Compound, Space group, System, Theory, Remark, Result
iron vanadium molybdenum oxide FeVMoO₇, No. 2, -, r2SCAN+U, -, E_f -2.00 eV/atom
Ir₁₆PSi₁₅, No. 8, -, r2SCAN, -, D_calc 12.90 g/cm^3; energy relative to the most stable decomposition products 7 meV/atom; atomisation energy per atom 6.58 eV/atom; N(EF) 0.36 per eV per atom
U-Ir-Sn compound UIrSn, No. 189, -, r2SCAN+rVV10, -, E_f -0.64 eV/atom
DyNi4In6, I-42m, (110) surface, r2SCAN, "on the DyNi2In2 side of (110), with the saddle 0.62 eV below the gas", ΔE‡_diss from H₂O(g) (r²SCAN) 0.00 eV
Ca2Pd4Al3, Cmce, -, r2SCAN, -, bulk resistivity at room temperature 28.0 micro-ohm cm
silver cadmium aluminum telluride AgCdAlTe₃, No. 81, -, HSE06, -, calculated Eg^dir 1.74 eV
lutetium molybdenum oxide LuMoO₄, No. 2, -, HSE06, -, calculated Eg^dir 2.05 eV
Ba3AlO5, Pnma, -, r2SCAN, -, "site magnetic moment (max.) 0.82 Bohr magnetons; μ0M 0.00 T; lowest energy among non-FM spin configurations, referenced to FM -1 meV per magnetic atom"